Computed values

beta-Si3N4, Mg_Si, charge -1, spin 1/2, about Cs symmetry, nucleus: Si with 4 N at 1.73 Å, 4.17 Å from the atom with the most spin, mean of 2 alike / HSE06 (remark: the isotropic part lacks core polarization) / isotropic hyperfine interaction with the ²⁹Si nucleus 0.97 MHz / silicon-29 dipolar hyperfine coupling constant (A∥ − A_iso)/2 -0.23 MHz
Si-I, Sc_i, charge +1, spin 1, about C3v symmetry, nucleus: Si with 4 Si at 2.35 to 2.36 Å, 4.53 Å from the atom with the most spin, mean of 6 alike / HSE06 (remark: the ground state is unsure; the isotropic part lacks core polarization) / isotropic hyperfine interaction with the ²⁹Si nucleus -12.3 MHz / silicon-29 dipolar hyperfine coupling constant (A∥ − A_iso)/2 -0.18 MHz
sinoite (Si2N2O), V_N-H_i pair, charge +1, spin 1/2, about C1 symmetry, nucleus: Si with 1 O at 1.60 Å and 2 N at 1.69 to 1.71 Å, with the most spin / DD-PBE0 on HSE06 geometries (remark: this charge is never the stable one; the isotropic part lacks core polarization) / isotropic hyperfine interaction with the ²⁹Si nucleus -328 MHz / silicon-29 dipolar hyperfine coupling constant (A∥ − A_iso)/2 -30.0 MHz
α-quartz SiO2 in P3_221, B_Si-H_i pair, charge +1, spin 1/2, about C1 symmetry, nucleus: Si with 4 O at 1.60 to 1.65 Å, 3.39 Å from the atom with the most spin / HSE06 (remark: HSE06, which gave the structure, may spread the hole too far; the isotropic part lacks core polarization) / isotropic hyperfine interaction with the ²⁹Si nucleus 10.5 MHz / silicon-29 dipolar hyperfine coupling constant (A∥ − A_iso)/2 -0.47 MHz
4H-SiC, As_Si-C_i pair, 4H polytype, charge 0, spin 1/2, on the hexagonal site of Si, about Cs symmetry, nucleus: Si with 5 C at 1.91 to 2.10 Å, 1.98 Å from the atom with the most spin / r²SCAN on HSE06 geometries (remark: the isotropic part lacks core polarization) / isotropic hyperfine interaction with the ²⁹Si nucleus 13.1 MHz / silicon-29 dipolar hyperfine coupling constant (A∥ − A_iso)/2 0.66 MHz
zinc-blende SiGe in F-43m, V_Si, an ordered alloy, charge -2, spin 1, about C3v symmetry, nucleus: Si with 4 Ge at 2.40 Å, 6.2 Å from the atom with the most spin, mean of 3 alike / HSE06 (remark: the ground state is unsure; the isotropic part lacks core polarization) / isotropic hyperfine interaction with the ²⁹Si nucleus -3.97 MHz / silicon-29 dipolar hyperfine coupling constant (A∥ − A_iso)/2 -0.67 MHz